Calculated properties

formula & space group & system & functional & remark & result & observed \\
\hline
rhodium triantimonide(110) slab & No. 204 & t$_{film}$ = 16.3 Å & optB88-vdW & - & work function 4.59 eV & - \\
tetragonal lanthanum niobate & - & substitutional tin impurity at the niobium site, 1/4 substitution & SevenNet-l3i5 (machine-learned potential) & - & substitution energy 5.42 eV & - \\
PdNi & R-3m & (11-20) surface, 8.1 Å film & PBEsol & doubtful: it includes the strain energy of another functional's geometry & surface energy 2.05 J/m2 & - \\
BrCuTe & No. 70 & atomically thin sheet, 2-layer stack & rSCAN & - & ionization energy 5.36 eV & - \\
copper indium oxide(11-20) slab & No. 156 & t$_{film}$ = 3.5 Å & PBEsol & - & surface energy 0.72 J/m2 & - \\
As$_3$Ga$_5$InP$_3$(10-10) slab & No. 157 & t$_{film}$ = 18.1 Å & PBE & - & surface energy 0.48 J/m2 & - \\
gamma-tin(IV) nitride & - & neutral tin-site vacancy (4-fold site), 28-atom supercell, Sn-rich conditions & SevenNet-0 (machine-learned potential) & - & defect formation energy 7.47 eV & - \\
SnSSe & - & neutral S-on-Sn antisite (next to 2 S and 4 Se) in a sheet, 36-atom cell & PBE & - & ionization energy 6.24 eV & - \\
famatinite Cu3SbS4 & I-42m & Si substituting for Sb, 1 in 4 & PBEsol & doubtful: the average over energy may be far from the value at the Fermi level itself, and can even change the other way & density of states within about 0.4 eV of the Fermi level 0.294 states/eV per atom & - \\
Cu2Sb-type manganese aluminum germanide & - & - & PBEsol & - & lattice constant a 3.860 Å; lattice constant c 5.831 Å & a = 3.914, c = 5.933 Å (Cu2Sb type) \\
ordered RuP$_{0.5}$Sb$_{0.5}$(100) slab & No. 31 & t$_{film}$ = 4.7 Å & PBE & - & work function 4.59 eV & - \\
wurtzite CdTe & P63mc & (10-10) surface, 4.0 Å film & PW91 & doubtful: it includes the strain energy of another functional's geometry & surface energy 0.22 J/m2 & - \\
Sb$_2$Se$_2$Te & - & atomically thin sheet, with +1.5% equibiaxial strain applied in the sheet plane & revPBE & doubtful & ionization energy 5.01 eV & - \\
Al$_4$CdMgO$_8$ & No. 216 & - & SevenNet-0 (machine-learned potential) & - & energy of formation -2.72 eV/atom & - \\
CuPt-ordered InAs$_{0.5}$Sb$_{0.5}$(11-20) slab & - & t$_{film}$ = 4.5 Å & MACE-MPA-0 (machine-learned potential) & - & surface energy 0.34 J/m2 & - \\
NiRu & No. 166 & - & PBE & - & lattice constant a 2.619 Å; lattice constant c 12.62 Å & - \\
villiaumite (sodium fluoride) & - & (001) face, t$_{film}$ = 13.9 Å & HSE06@PBE & - & electron affinity 0.87 eV & - \\
LiNaSe(110) slab & No. 216 & t$_{film}$ = 9.2 Å & PBE & doubtful: the cells may differ in a second way, such as a distortion that only some of them made, so their differences needn't come from the stated change & surface energy 0.26 J/m2 & - \\
chalcopyrite magnesium germanium arsenide & - & - & LDA & - & energy of formation -0.24 eV/atom & - \\
CaMg$_2$Sb$_2$(0001) slab & No. 164 & t$_{film}$ = 14.9 Å & PBEsol & - & ionization energy 3.91 eV & - \\
ordered Ca$_{0.5}$Sr$_{0.5}$F$_2$(11-20) slab & No. 166 & t$_{film}$ = 5.9 Å & PBEsol & - & ionization energy 6.35 eV & - \\
CMoNNb(11-20) slab & No. 186 & t$_{film}$ = 5.9 Å & PBE & - & theoretical band gap 0.00 eV & - \\
In$_4$SSe$_2$Te & No. 156 & substitutional bismuth impurity at the sulfur site, 1/4 substitution & PBE+D3(BJ) & doubtful: the moment doesn't fit the electron count, so bands are partly filled on this k-mesh & net spin moment of the cell 0.555 μB; largest spin moment on one atom 0.049 μB & - \\
Li5Al4 & P-3m1 & - & PBEsol & - & density of states within about 0.2 eV of the Fermi level 0.145 states/eV per atom; shear modulus (Hill average) 40.20 GPa; Young's modulus (Hill average) 92.32 GPa; elastic constant C11 121.5 GPa; elastic constant C12 17.38 GPa; elastic constant C13 3.19 GPa & - \\